Calculated properties

[r²SCAN] diamond cubic Si, defect pair of substitutional gold and substitutional boron, charge +1, C3v symmetry, local vibrational mode: the only one, 2-fold degenerate: fraction of the mode's kinetic energy localized on the defect's B atom = 0.75, largest single-atom fractional contribution to the mode kinetic energy among the 3 Si neighbors 2.06 Å away from the B of the defect = 0.08, fraction of the mode's kinetic energy on a Si atom 2.06 Å from the defect's B atom (2nd largest fraction among 3 such atoms) = 0.08, fraction of the mode's kinetic energy on a Si atom 2.06 Å from the defect's B atom (3rd largest fraction among 3 such atoms) = 0.08